Computed values

formula, symmetry, system, functional, remark, result
YAgTe2, P-421m, "Ag on Y's site, in the growth that favours it most", r2SCAN+rVV10 with HSE06 band edges, further charges may be stable, formation energy at the VBM for charge state 0 1.58 eV; formation energy at the VBM for charge state -1 1.60 eV; formation energy at the VBM for charge state -2 1.68 eV
ScAgInSn, Pmmm, "(001) surface, ending in ScSn over AgIn and, on the other side, ending in AgIn over ScSn", r2SCAN, -, average surface formation energy 0.82 J/m^2; directionally averaged mean tensile surface stress f 1.9 N/m